We ran r2SCAN+U on MnCrTeO6 (Pc) and found that its magnetic moment per atom is 0.11 Bohr magnetons per atom.
We ran PBE on NaVO2F2 (P21) and found that its magnetic moment per atom is 0.00 Bohr magnetons per atom.
When Rb2InCrCl6 (Fm-3m) is calculated with r2SCAN+U+rVV10, the magnetic moment per atom is 0.00 Bohr magnetons per atom.
We ran PBE on RhPd2Pt6 (Immm) and found that its magnetic moment per atom is 0.00 Bohr magnetons per atom.
When KMn2GaO6 (Cmcm) is calculated with r2SCAN+U (remark: the magnetic order is undecided), the magnetic moment per atom is 0.60 Bohr magnetons per atom.
When W2Ru4GaSb (P4/mmm) is calculated with r2SCAN, the magnetic moment per atom is 0.12 Bohr magnetons per atom.
We ran r2SCAN+rVV10 on CsCuSe3 (C2/c) and found that its magnetic moment per atom is 0.00 Bohr magnetons per atom.
When SrLaPtH5 (P-6m2) is calculated with r2SCAN, the magnetic moment per atom is 0.00 Bohr magnetons per atom.
When NbOsB (Pmma) is calculated with r2SCAN, the magnetic moment per atom is 0.00 Bohr magnetons per atom.
When Ba2ZrTiO6 (Fm-3m) is calculated with r2SCANh, the magnetic moment per atom is 0.00 Bohr magnetons per atom.
When CaOsSn4 (I4/mcm) is calculated with r2SCAN, the magnetic moment per atom is 0.00 Bohr magnetons per atom.
We ran r2SCAN+rVV10 on NaNi2O4 (R-3m) and found that its magnetic moment per atom is 0.00 Bohr magnetons per atom.
When orthorhombic antimony(III) selenide (Pnma) is calculated with r2SCAN+rVV10, the magnetic moment per atom is 0.00 Bohr magnetons per atom.
When PbCo2(PO4)2(OH)2 (C2/m) is calculated with r2SCAN+U, the magnetic moment per atom is 0.00 Bohr magnetons per atom.
We ran r2SCAN on ThMnPdGe2 (I-4m2) and found that its magnetic moment per atom is 0.82 Bohr magnetons per atom.
When TlAgAlF5 (Amm2) is calculated with r2SCAN, the magnetic moment per atom is 0.00 Bohr magnetons per atom.
When CeU2O7 (Cm) is calculated with r2SCAN+U (remark: the magnetic order is undecided), the magnetic moment per atom is 0.20 Bohr magnetons per atom.
When Ra3FeO5 (I422) is calculated with r2SCAN, the magnetic moment per atom is 0.00 Bohr magnetons per atom.
When Li2CaMgN2 (P21/m) is calculated with r2SCAN, the magnetic moment per atom is 0.00 Bohr magnetons per atom.
When NaEuCl3 (R3c) is calculated with r2SCAN+rVV10, the magnetic moment per atom is 1.40 Bohr magnetons per atom.
When SrTc2O8 (P-3m1) is calculated with PBE, the magnetic moment per atom is 0.00 Bohr magnetons per atom.
We ran r2SCAN on YGa (Pnma) and found that its magnetic moment per atom is 0.12 Bohr magnetons per atom.
We ran r2SCAN+rVV10 on Li6NBr3 (Fm-3m) and found that its magnetic moment per atom is 0.00 Bohr magnetons per atom.
When laffittite (AgHgAsS3) is calculated with r2SCAN, the magnetic moment per atom is 0.00 Bohr magnetons per atom.